SevenNet-l3i5 (machine-learned potential) gives Sr2Cu (C2/m) an enthalpy of formation of -0.08 eV/atom.
vdW-DF3-opt2 gives triclinic B₄Te₃SeS₄ (P1, #1) (remark: doubtful: it includes the strain energy of another functional's geometry) an enthalpy of formation of -0.10 eV/atom.
GGA-PBEsol predicts that chalcopyrite AlCuS₂ (I-42d, #122) has an enthalpy of formation of -0.84 eV/atom.
GGA-PBEsol predicts that Sr4TeS3 (Pm-3m) has an enthalpy of formation of -1.99 eV/atom.
GGA-PBEsol gives Zr2Fe3Si (P63/mmc) an enthalpy of formation of -0.60 eV/atom.
HSE predicts that K4Ag2Au2Se3S (Imm2) has an enthalpy of formation of -0.75 eV/atom.
r²SCAN gives rhombohedral Y₈As₃Te₄S (R-3m, #166) an enthalpy of formation of -1.82 eV/atom.
r²SCAN gives orthorhombic Sr₁₀TeSSe₈ (Cmmm, #65) an enthalpy of formation of -2.33 eV/atom.